First-principles data

## tetragonal SrNbNO2 (I4cm)
HSE06 results
elastic constant C44: 95.05 GPa
Poisson's ratio (Hill average): 0.199
longitudinal speed of sound in a polycrystal: 6.337 km/s
transverse speed of sound in a polycrystal: 3.884 km/s
elastic Debye temperature: 538.2 K

## Pd8Cu (I4/mmm)
EAM (force field) results
elastic constant C44: 74.12 GPa
Poisson's ratio (Hill average): 0.377
longitudinal speed of sound in a polycrystal: 4.692 km/s
transverse speed of sound in a polycrystal: 2.087 km/s
elastic Debye temperature: 287.8 K

## rhombohedral Sc4SbAs3O12 (R3m)
MACE-MPA-0+D3(BJ) (machine-learned potential) results
elastic constant C44: 26.32 GPa
highest zone-centre vibration of the computed cell: 707.7 cm⁻¹
energy of mixing from ScAsO3 and ScSbO3 in the R3m structure: 4.402 meV/atom
Poisson's ratio (Hill average): 0.316
longitudinal speed of sound in a polycrystal: 5.732 km/s
transverse speed of sound in a polycrystal: 2.975 km/s

## tetragonal Cu4Ni (I4/m)
PET-OMat-S (machine-learned potential) results
elastic constant C44: 87.13 GPa
Poisson's ratio (Hill average): 0.335
longitudinal speed of sound in a polycrystal: 5.095 km/s
transverse speed of sound in a polycrystal: 2.539 km/s
elastic Debye temperature: 375.4 K

## trigonal SrAlSi2 (P-3m1)
MACE-MPA-0 (machine-learned potential) results
elastic constant C44: 35.65 GPa
Poisson's ratio (Hill average): 0.286

## hexagonal CaPt3Al2 (P6/mmm)
PBEsol results
elastic constant C44: 70.10 GPa
Poisson's ratio (Hill average): 0.276
longitudinal speed of sound in a polycrystal: 4.833 km/s
transverse speed of sound in a polycrystal: 2.689 km/s
elastic Debye temperature: 344.0 K

## Mn2Pd3 (I4/mmm)
MACE-MPA-0 (machine-learned potential) results
remark: not the ground state
elastic constant C44: 83.46 GPa
Poisson's ratio (Hill average): 0.393
longitudinal speed of sound in a polycrystal: 4.513 km/s
transverse speed of sound in a polycrystal: 1.898 km/s
elastic Debye temperature: 257.2 K

## hexagonal BaCaAs2 (P-62m)
PET-OMat-S (machine-learned potential) results
elastic constant C44: 18.63 GPa
highest zone-centre vibration of the computed cell: 240.4 cm⁻¹
energy of mixing from CaAs and BaAs in the P-62m structure: 28.65 meV/atom
Poisson's ratio (Hill average): 0.290
longitudinal speed of sound in a polycrystal: 3.828 km/s
transverse speed of sound in a polycrystal: 2.083 km/s

## Nb2V3Al (R-3m)
PET-MAD-S 1.6 (machine-learned potential) results
elastic constant C44: 66.55 GPa
Poisson's ratio (Hill average): 0.336
longitudinal speed of sound in a polycrystal: 5.689 km/s
transverse speed of sound in a polycrystal: 2.825 km/s
elastic Debye temperature: 378.3 K

## rhombohedral Mo2GaC (R3m)
SevenNet-l3i5 (machine-learned potential) results
elastic constant C44: 54.61 GPa
Poisson's ratio (Hill average): 0.366
longitudinal speed of sound in a polycrystal: 5.308 km/s
transverse speed of sound in a polycrystal: 2.440 km/s
elastic Debye temperature: 343.8 K

## tetragonal BaLa3 (P4/mmm)
PET-OMAD-S (machine-learned potential) results
remark: doubtful: it relaxed to a cell whose proportions differ from the given one's by over 8%
elastic constant C44: 5.37 GPa
Poisson's ratio (Hill average): 0.334
longitudinal speed of sound in a polycrystal: 1.987 km/s
transverse speed of sound in a polycrystal: 0.991 km/s
elastic Debye temperature: 98.01 K

## Nb2Co2GaSb (I-42d)
MACE-MPA-0 (machine-learned potential) results
elastic constant C44: 70.87 GPa
Poisson's ratio (Hill average): 0.305
longitudinal speed of sound in a polycrystal: 5.828 km/s
transverse speed of sound in a polycrystal: 3.086 km/s
elastic Debye temperature: 401.6 K

## tetragonal CaCo4As2 (P42/mnm)
MACE-MPA-0 (machine-learned potential) results
elastic constant C44: 84.45 GPa
Poisson's ratio (Hill average): 0.278
longitudinal speed of sound in a polycrystal: 5.692 km/s
transverse speed of sound in a polycrystal: 3.154 km/s
elastic Debye temperature: 434.5 K

## tetragonal Rh2NiInB (P4/mmm)
PBEsol results
elastic constant C44: 65.87 GPa
Poisson's ratio (Hill average): 0.310
longitudinal speed of sound in a polycrystal: 5.760 km/s
transverse speed of sound in a polycrystal: 3.019 km/s
elastic Debye temperature: 428.1 K

## CoPdNi4 (P3m1)
SevenNet-0 (machine-learned potential) results
elastic constant C44: 40.22 GPa
Poisson's ratio (Hill average): 0.375
longitudinal speed of sound in a polycrystal: 5.404 km/s
transverse speed of sound in a polycrystal: 2.414 km/s
elastic Debye temperature: 356.6 K

## tetragonal CaAl2Te4 (I422)
PET-MAD-S 1.6 (machine-learned potential) results
elastic constant C44: 19.43 GPa
Poisson's ratio (Hill average): 0.305